DFT results

Within HSE06 on r²SCAN geometries, Ag migration by the vacancy mechanism in W2C (P-31m) (on W's site, paired with a vacancy of W) (remark: not checked against measurements; a hybrid on so coarse a k-mesh is unreliable in a metal; activation energies built on it missed their lab check) is found to have a migration energy along [001] of 3.38 eV.
an isolated slab with 3 metal-atom layers built from bulk ferroelectric Pca21 HfO<sub>2</sub> in the (111) orientation (polar axis along c, clean surfaces) was studied in r²SCAN+rVV10 (remark: not checked against measurements), where its parent bulk phase energy with the monoclinic (P21/c) bulk set to zero equals 44.8 meV per cation and its ΔE<sub>vac</sub> (P+ surface minus P− surface) equals -1.19 eV.
H randomly substituted for N in HfN (hafnium(III) nitride) (Fm-3m, No. 225) (2.9 defects per 100 lattice sites, i.e. 6% of the N sublattice, static lattice, directionally averaged) was studied in LDA + Kubo-Greenwood on PBEsol geometries (remark: not checked against measurements), where its residual resistivity ρ<sub>0</sub> equals 29.0 μΩ-cm and its ratio of residual resistivity ρ<sub>0</sub> to defect content equals 10 μΩ cm per % of sites.
O interstitial at the (111) ISF in Rh (elemental rhodium) (Fm-3m, No. 225) was studied in RPBE on r²SCAN geometries (remark: not checked against measurements), where its segregation energy at the lowest-energy site in the fault (negative = bound) equals 0.006 eV and its segregation energy at the lowest-energy site near the fault (negative = bound) equals -0.029 eV.
Within scalar-relativistic r²SCAN, the isolated neutral Rb–Tl diatomic system (lowest-energy electronic state found) is found to have a highest occupied one-electron energy level at an internuclear separation of 1.4 Å of -3.33 eV, a highest occupied one-electron energy level at an internuclear separation of 1.5 Å of -3.23 eV, a highest occupied one-electron energy level at an internuclear separation of 1.6 Å of -3.12 eV, a highest occupied one-electron energy level at an internuclear separation of 1.8 Å of -2.92 eV, a highest occupied one-electron energy level at an internuclear separation of 2 Å of -2.77 eV and a highest occupied one-electron energy level at an internuclear separation of 2.2 Å of -2.66 eV.
Within optB88-vdW//rev-vdW-DF2, Al(C<sub>2</sub>H<sub>5</sub>)Br<sub>2</sub>* decomposition to AlBr<sub>2</sub>* + C<sub>2</sub>H<sub>5</sub>* on an Al-terminated γ-TiAl(110) slab (remark: this method puts whole depositions too far uphill) is found to have an energy change of the surface reaction, each species adsorbed on its own of 0.23 eV.
The reaction O-SiMe3* + Hf(NEtMe)4 → O-Hf(NEtMe)3* + SiMe3(NEtMe) (inhibitor's displacement; following O-H* + SiMe3(NMe2) → O-SiMe3* + HNMe2; the grafted Si is bonded to one O of the surface) on silanol-terminated SiO<sub>2</sub>(101) in the α-cristobalite structure, α<sub>OH</sub> = 4.9 OH/nm² (single silanols only) (slab model with a 1.63 nm² lateral cell) was studied in RPBE//r²SCAN+rVV10 (remark: not checked against measurements; a higher saddle may lie on the way), where its barrier height referenced to the adsorbed state equals 3.63 eV and its ΔE<sub>TS</sub> with reactants at infinite separation as reference equals 4.39 eV.
Within unimolecular rate theory on r²SCAN-D4//PBE0-D3(BJ), gaseous Rh(EtCp)(chd) (10 Pa in 100 Pa of N2, chd: 1,3-cyclohexadiene) (remark: the same calculation in ωB97M-V missed its lab check on main-group rates; faster routes may be missing; the fastest channel needs a change of spin, so may be far slower) is found to have an upper bound on the total one-step unimolecular decomposition rate constant, as log10(k/s⁻¹), at 100 °C of -27.9, an upper bound on the total one-step unimolecular decomposition rate constant, as log10(k/s⁻¹), at 200 °C of -17.5, an upper bound on the total one-step unimolecular decomposition rate constant, as log10(k/s⁻¹), at 300 °C of -10.7, an upper bound on the total one-step unimolecular decomposition rate constant, as log10(k/s⁻¹), at 400 °C of -6.0 and a temperature at which the upper bound on the total single-step unimolecular decomposition rate constant reaches 0.01 s⁻¹ of 515 °C.